DFT results

r²SCAN+U predicts that Mg3Fe3O8 (space group R-3m) has a DOS at E_F of 0.18 per eV per atom.
DFT-r2SCAN predicts that CuGe2SiP4 (space group I-42m) has a real relative permittivity (n² − k²) at 633 nm of 12 and an ε″(633 nm) of 5.2.
DFT-r2SCAN gives Hg₃O₂Cl₂ (space group P2₁/c) a density of states effective mass for electrons of 0.29 m_e, a N_c at 300 K of 3.9e+18 cm^-3, an energy separation between the two lowest conduction bands of 2.73 eV, an effective mass of holes of 1.8 m_e, a valence-band density-of-states effective mass of 3.9 m_e and a valence-band effective DOS at 300 K of 2e+20 cm^-3.
r²SCAN+rVV10 gives Fr₂YCuCl₆ (space group Fm3̄m) a mean Fr Bader volume of 38.7 Å3, a mean Y Bader volume of 13.8 Å3, a mean Cu Bader volume of 12.6 Å3 and a mean Cl Bader volume of 29.3 Å3.